According to r2SCAN, silver phosphate (space group Pmn21) has a mean net atomic charge of Ag from Bader analysis of 0.67 e, a mean net atomic charge of P from Bader analysis of 3.84 e and a mean net atomic charge of O from Bader analysis of -1.47 e.
At the r2SCAN level, Bi2NiPdSc2 (space group Pm) shows a mean net atomic charge of Sc from Bader analysis of 1.56 e, a mean net atomic charge of Ni from Bader analysis of -0.85 e, a mean net atomic charge of Pd from Bader analysis of -1.16 e and a mean net atomic charge of Bi from Bader analysis of -0.56 e.
At the r²SCAN+U level, F5K2Mo (space group C2/c) shows a mean net atomic charge of K from Bader analysis of 0.90 e, a mean net atomic charge of Mo from Bader analysis of 2.16 e and a mean net atomic charge of F from Bader analysis of -0.79 e.
At the r²SCAN+rVV10 level, BiErK2Te4 (space group P2/m) shows a mean net atomic charge of K from Bader analysis of 0.79 e, a mean net atomic charge of Er from Bader analysis of 1.81 e, a mean net atomic charge of Bi from Bader analysis of 0.91 e and a mean net atomic charge of Te from Bader analysis of -1.08 e.
According to r2SCAN, InMg5Rh6 (space group Immm) has a mean net atomic charge of Mg from Bader analysis of 1.59 e, a mean net atomic charge of Rh from Bader analysis of -1.41 e and a mean net atomic charge of In from Bader analysis of 0.50 e.
According to r2SCAN, Zr2CoIrBi2 (space group Pm) has a mean net atomic charge of Zr from Bader analysis of 1.57 e, a mean net atomic charge of Co from Bader analysis of -0.91 e, a mean net atomic charge of Ir from Bader analysis of -1.66 e and a mean net atomic charge of Bi from Bader analysis of -0.29 e.
At the r2SCAN level, Rh3CuIn2 (space group P4/mmm) shows a mean net atomic charge of Rh from Bader analysis of -0.53 e, a mean net atomic charge of Cu from Bader analysis of 0.18 e and a mean net atomic charge of In from Bader analysis of 0.71 e.
According to r2SCAN, Sc2AuSi (space group Amm2) has a mean net atomic charge of Sc from Bader analysis of 1.63 e, a mean net atomic charge of Au from Bader analysis of -1.91 e and a mean net atomic charge of Si from Bader analysis of -1.35 e.
At the r2SCAN level, NaO2Ru (space group C2/m) shows a mean net atomic charge of Na from Bader analysis of 0.87 e, a mean net atomic charge of Ru from Bader analysis of 1.43 e and a mean net atomic charge of O from Bader analysis of -1.15 e.
At the r2SCAN level, Sr3Pd3Ag (space group Cmcm) shows a mean net atomic charge of Sr from Bader analysis of 1.30 e, a mean net atomic charge of Pd from Bader analysis of -1.13 e and a mean net atomic charge of Ag from Bader analysis of -0.52 e.
According to r2SCAN, Ba13Bi11O36 (space group P-1) has a mean net atomic charge of Ba from Bader analysis of 1.60 e, a mean net atomic charge of Bi from Bader analysis of 2.29 e and a mean net atomic charge of O from Bader analysis of -1.28 e.
At the r2SCAN level, Zn4SiS6 (space group Cc) shows a mean net atomic charge of Zn from Bader analysis of 0.99 e, a mean net atomic charge of Si from Bader analysis of 2.78 e and a mean net atomic charge of S from Bader analysis of -1.12 e.
At the r2SCAN level, In9Pd4Tb11 (space group Cmmm) shows a mean net atomic charge of Tb from Bader analysis of 1.38 e, a mean net atomic charge of Pd from Bader analysis of -1.51 e and a mean net atomic charge of In from Bader analysis of -1.02 e.
According to r2SCAN, GeSiY2 (space group P21/m) has a mean net atomic charge of Y from Bader analysis of 1.52 e, a mean net atomic charge of Ge from Bader analysis of -1.54 e and a mean net atomic charge of Si from Bader analysis of -1.50 e.
According to r²SCAN+rVV10, C32H16F12N6O4S8Zn (space group P-1) has a mean net atomic charge of Zn from Bader analysis of 1.41 e, a mean net atomic charge of C from Bader analysis of 0.47 e, a mean net atomic charge of O from Bader analysis of -1.21 e, a mean net atomic charge of N from Bader analysis of -1.29 e, a mean net atomic charge of H from Bader analysis of 0.12 e and a mean net atomic charge of S from Bader analysis of 0.27 e.
At the r²SCAN+U level, Ba2La3Cu2CmO10 (space group Amm2) shows a mean net atomic charge of Ba from Bader analysis of 1.55 e, a mean net atomic charge of La from Bader analysis of 2.07 e, a mean net atomic charge of Cu from Bader analysis of 1.01 e, an average QTAIM charge on Cm of 2.06 e and a mean net atomic charge of O from Bader analysis of -1.34 e.
According to r2SCAN, Cu2PPd2 (space group Ccc2) has a mean net atomic charge of Pd from Bader analysis of -0.16 e, a mean net atomic charge of Cu from Bader analysis of 0.30 e and a mean net atomic charge of P from Bader analysis of -0.29 e.
At the r2SCAN level, Au4Ba2InSn3 (space group P-4m2) shows a mean net atomic charge of Ba from Bader analysis of 1.32 e, a mean net atomic charge of Au from Bader analysis of -0.98 e, a mean net atomic charge of In from Bader analysis of 0.39 e and a mean net atomic charge of Sn from Bader analysis of 0.30 e.
According to r2SCAN, Hf3Zr7Ga3Sb3 (space group P-62m) has a mean net atomic charge of Hf from Bader analysis of 0.96 e, a mean net atomic charge of Zr from Bader analysis of 1.07 e, a mean net atomic charge of Ga from Bader analysis of -1.65 e and a mean net atomic charge of Sb from Bader analysis of -1.81 e.
At the r²SCAN+U level, CaO12P3TiW (space group Cc) shows a mean net atomic charge of Ca from Bader analysis of 1.69 e, a mean net atomic charge of Ti from Bader analysis of 2.18 e, a mean net atomic charge of W from Bader analysis of 2.66 e, a mean net atomic charge of P from Bader analysis of 3.91 e and a mean net atomic charge of O from Bader analysis of -1.52 e.
According to r2SCAN, Al3GaTi12 (space group Pmmm) has a mean net atomic charge of Ti from Bader analysis of 0.53 e, a mean net atomic charge of Ga from Bader analysis of -1.81 e and a mean net atomic charge of Al from Bader analysis of -1.52 e.
At the r²SCAN+rVV10 level, RbLiCd2Cl6 (space group C2/c) shows a mean net atomic charge of Rb from Bader analysis of 0.87 e, a mean net atomic charge of Li from Bader analysis of 0.90 e, a mean net atomic charge of Cd from Bader analysis of 1.19 e and a mean net atomic charge of Cl from Bader analysis of -0.69 e.
According to r²SCAN+rVV10, CdSeO3·H2O (space group Pnma) has a mean net atomic charge of Cd from Bader analysis of 1.40 e, a mean net atomic charge of H from Bader analysis of 0.63 e, a mean net atomic charge of Se from Bader analysis of 2.05 e and a mean net atomic charge of O from Bader analysis of -1.18 e.
According to r²SCAN+rVV10, AgBr2Cs (space group Cmcm) has a mean net atomic charge of Cs from Bader analysis of 0.84 e, a mean net atomic charge of Ag from Bader analysis of 0.47 e and a mean net atomic charge of Br from Bader analysis of -0.66 e.